formula	space group	case	theory	remark	isotropic ¹⁷⁷Hf hyperfine coupling a [MHz]	axial ¹⁷⁷Hf hyperfine coupling b (A∥ = a + 2b) [MHz]
ferroelectric orthorhombic hafnium(IV) oxide	-	oxygen-site vacancy complexed with silicon on the hafnium site, charge +1, spin 1/2, on the O site with 4 Hf at a mean 2.18 Å, about C1 symmetry, nucleus: Hf with 6 O at 2.03 to 2.23 Å, 3.48 Å from the atom with the most spin	r²SCAN on HSE06 geometries	hardly checked against measurements for such a metal; the electron may be partly the host's own; the orbital term is left out, and may be large; the isotropic part lacks core polarization	104	10.9
HfZrO4	Pc	Al on Zr's site next to Ti on Hf's site, polar orthorhombic phase, Hf and Zr in alternate (001) planes, charge 0, spin 1/2, about C1 symmetry, nucleus: Hf with 7 O at 2.00 to 2.31 Å, 2.31 Å from the atom with the most spin	r²SCAN on HSE06 geometries	a lower, rearranged state exists; the isotropic part lacks core polarization	-12.4	-0.17